Simulation summary

Within r²SCAN, the Al host with Ca solute at T = 850 K is found to have a free energy of solute segregation to grain boundaries of -1.03 eV, an E_seg,min of -1.44 eV and a solute misfit volume of 17.4 Å3. a 1T-TaS₂ contact to single-layer MoTe₂ was studied in r²SCAN+rVV10 with HSE06 band edges (remark: this method failed a lab check: a barrier's change between two contacts, against spectra), where its n-type SBH equals 1.16 eV and its p-type SBH equals 0.218 eV. Within r²SCAN+rVV10, Ag(111) on ferroelectric orthorhombic HfO₂(210) is found to have a smallest cross-interface atomic separation of 2.42 Å and an interface dipole barrier of 0.369 eV. Within r²SCAN, DyCu2Si2 (I4/mmm) is found to have a crystal density of 7.42 g/cm^3, an energy relative to competing phases of -122 meV per atom and a N(EF) of 0.23 per eV per atom.